crystal	case	functional	remark	result
amorphous InGaZnO4 of low density (5.53 g/cm³)	In atom (bonded to 4 O; 3.44 Å from the defect) at an O vacancy holding two H (charge +2; as one H on metal and a hydroxyl; the missing O was bonded to 1 In, 1 Ga and 1 Zn; nearest metals Zn at 1.9 Å, In at 2.1 Å, Ga at 2.7 Å, Zn at 3.4 Å and Zn at 3.4 Å)	HSE06 on r2SCAN geometries	such values missed their lab check, which had only other elements; a learned potential made the glass	quadrupole coupling constant C_Q of ¹¹⁵In 347 MHz
Sn at the Σ3 (111) symmetric tilt boundary about [1-10] in bcc Mo	solute in place of Mo, solute density per area 2.91 nm⁻²	r2SCAN + Landauer transport	this method missed its lab check on pure metals' clean boundaries; may not be converged	excess specific resistance relative to the clean boundary 0.186 fΩ m²; resistance–area product (RA) 0.972 fΩ m²; mean electron reflection probability 54.0 %; ballistic Landauer conductance per unit area 0.5558 ×10¹⁵ S/m²
a single Ag adatom on Si(100)-(2×1), with one Cl on each dimer atom	-	transition-state theory on rev-vdW-DF2 with r2SCAN+rVV10's prefactor	the same calculation in r2SCAN+rVV10 missed its lab check on barriers; only a scale, as the barrier is under 3 kT	site-to-site jump frequency per path along the easiest direction at 400 °C 6.2e+10 s⁻¹
unsupported 5-cation-layer Hf0.5Zr0.5O2 (101) slab cleaved from the tetragonal P42/nmc phase	indexing cell: 3.6 × 3.6 × 5.2 Å, cation order: alternating Hf/Zr planes, H2O coverage: 1 per 45 Å² cell on each face	r2SCAN+rVV10	the same calculation in HSE06 missed its lab check; sensitive to the arrangement of H; the k-mesh can miss a band edge	ionisation energy I from bulk Ev at the face with higher E_vac 7.25 eV; ionisation energy I from bulk Ev at the face with lower E_vac 7.21 eV